{"formula": "tetragonal ordered Mg0.6Zn0.4S", "sg": "I4/mmm, no. 139", "xc": "GGA-PBEsol", "E_f [eV atom⁻¹]": -1.1}
{"formula": "tetragonal AgZn", "sg": "P4/mmm, no. 123", "xc": "PET-MAD-S 1.6 (machine-learned potential)", "E_f [eV atom⁻¹]": 0.0, "observed": "AgZn (phase not stated): formation enthalpy -14.2 kJ/mol (298 K)"}
{"formula": "MgP2W2O10", "sg": "P1", "xc": "GGA-PBE", "E_f [eV atom⁻¹]": -2.0}
{"formula": "tetragonal BiCa4OP", "sg": "I4mm, no. 107", "xc": "r²SCAN", "E_f [eV atom⁻¹]": -1.8}